First-principles data

crystal	space group	case	method	remark	result
MnAu2Ag6	C2/m, No. 12	(001) face, slab thickness = 6.0 Å	PBEsol	-	magnetization M 0.46 Bohr magnetons per atom
MgY3O	R-3m, No. 166	cadmium incorporated on the magnesium sublattice, substitution level 1/7	PBEsol	-	electronic density of states near the Fermi level (within about 0.4 eV) 0.712 states/eV per atom
Ni4AuIn	F-43m, No. 216	neutral vacant indium site, calculated in a cell of 24 atoms	r²SCAN+rVV10	not the ground state; doubtful	electronic density of states near the Fermi level (within about 0.4 eV) 1.085 states/eV per atom
La4PtSeS2	P2/m, No. 10	phosphorus incorporated on the sulfur sublattice (site 1 of 2), substitution level 1/8	r²SCAN+SOC	-	electronic density of states near the Fermi level (within about 0.4 eV) 0.651 states/eV per atom